Calculated properties

At the PBEsol on rescaled r2SCAN geometries level, a free-standing [010] nanowire (d = 0.46 nm) of PtSi (Pnma) (4 atoms/cell, cell formula Pt$_2$Si$_2$, competing magnetic solution, m$_{max}$ = 0.16 μ_B, Σm_i = 0.52 μ_B) (remark: the relaxation wasn't fully converged; functionals differ widely on its moments; its moments gain little, and may vanish with more k-points) shows an energy above the non-magnetic state per 4-atom cell of 0.00 eV.